Calculated properties

bare Rh(111), surface Rh atom (bonded to 9 Rh, and to C of the adsorbate; 0.2 Å above the adsorbate-free surface's top heavy atom; one of 2 alike) beside intact adsorbed CoCp(CO)2, coverage 1.01 per nm² | r2SCAN+rVV10 (remark: at best metastable, as a reacted form is lower) | d_min(Rh–Rh) 2.67 angstrom | longest Rh–Rh bond 2.80 angstrom | Rh–C(ads) bond length 1.93 angstrom